* C on Si's site near the interface of SiO2 on 4H-SiC(11-20), 0.9 Å into the 4H-SiC from interface 1: HISS (remark: one site in one model; one charge is only metastable; the same calculation in HSE06 missed its lab check) ε(+2/+1) − E_VBM, 4H-SiC -0.29 eV, ε(-1/-2) − E_VBM, 4H-SiC 3.92 eV